Computed values

Compound, Symmetry, Case, Method, Mean atomic volume [Å^3/atom]
tetragonal Ba2OPo, P4/nmm, -, r2SCAN meta-GGA, 33
orthorhombic intermetallic Au5ZnAl2, Cmmm, -, DFT (PBEsol), 16
monoclinic intermetallic Au3Ag2, C2/m, at 4 gigapascals, WC, 17
orthorhombic Hf3ZrCN3, Pmmm, -, DFT (PBEsol), 12
tetragonal Sr2CuZnO4 (strontium copper zinc oxide), P4/mmm, -, HSE06 hybrid DFT, 16
tetragonal Zr2Ti2PbAs (zirconium titanium lead arsenide), I4mm, -, MACE-MPA-0 (machine-learned potential), 20
Ba2Zn2AsSbF2, P4mm, -1% uniaxial strain along [100], r2SCAN meta-GGA, 23
rhombohedral RbBiSe2 (rubidium bismuth selenide), R-3m, -, DFT (PBEsol), 31
L12 Pt3Cu, Pm-3m, -, r2SCAN meta-GGA, 14
InGa3AsBi3, R3m, -, HSE12, 31
monoclinic ordered AgGaS0.5Te1.5, C2, at 1.5 gigapascals, sX-LDA, 27
monoclinic Bi2AsSe, C2/m, -, HSE12, 27